Simulation summary

| Formula | Symmetry | Functional | Remark | Formation energy [eV/atom] |
|---|---|---|---|---|
| triclinic Ti2S4Br3Cl | No. 1 | r2SCAN+D3(BJ) | - | -1.31 |
| rhombohedral Ge4SnSSe4 | No. 160 | MACE-MPA-0 (machine-learned potential) | - | -0.26 |
| rhombohedral Pb3CdSe3Te | No. 160 | revTPSS | doubtful: it relaxed to a cell whose proportions differ from the given one's by over 8% | -0.41 |
| monoclinic OsCs2O2Br4 | No. 12 | BEEF-vdW | - | -1.31 |
| rhombohedral Au2MgBa | No. 166 | DFT (PBEsol) | - | -0.64 |
| Ga3PAs2 | I4/mmm | DFT (r2SCAN) | - | -0.03 |
| BeMg3O4 | I-42m | MACE-MPA-0 (machine-learned potential) | - | -2.72 |
| tetragonal W3Al2Ta | No. 123 | DFT (r2SCAN) | - | 0.08 |
| trigonal VMnInH6 | No. 149 | DFT (LDA) | doubtful | -0.01 |
| orthorhombic In4N3Sb | No. 25 | r2SCAN+SOC | - | 0.10 |
| tetragonal GaIr2Ta | No. 139 | MACE-MPA-0 (machine-learned potential) | - | -0.61 |
| monoclinic BiIn2LaTeS3 | No. 6 | DFT (r2SCAN) | - | -0.97 |
| Sn3SiGe4 | Amm2 | AM05 | - | 0.09 |
| tetragonal Ni4ZrTi2Sb4 | No. 121 | DFT (r2SCAN) | - | -0.66 |
| SrCaAlGa | F-43m | SevenNet-0 (machine-learned potential) | - | -0.20 |
| wurtzite-kesterite SnZnAg2S4 | - | DFT (LDA) | doubtful: it includes the strain energy of another functional's geometry | -0.44 |
| monoclinic ordered Pd5Zn0.5Cd0.5 | No. 12 | MACE-MPA-0 (machine-learned potential) | - | -0.20 |
| monoclinic VCu2LiSe3S | No. 8 | DFT (PBEsol) | - | -0.66 |
| trigonal V2Ag2MgBaO8 | No. 147 | hybrid DFT (HSE06) | - | -2.22 |
| ScPb2TaO6 | Amm2 | DFT (PBEsol) | - | -2.44 |
| tetragonal Co2HfB2 | No. 139 | RPA@r2SCAN | - | -0.59 |
| monoclinic AuSrO2 | No. 12 | hybrid DFT (HSE06) | - | -1.53 |
| rhombohedral ordered CrTe1.25Se0.75 | No. 146 | DFT (LDA) | doubtful: it includes the strain energy of another functional's geometry | -0.04 |
| tetragonal NiIrSr2O6 | No. 87 | hybrid DFT (HSE06) | - | -1.80 |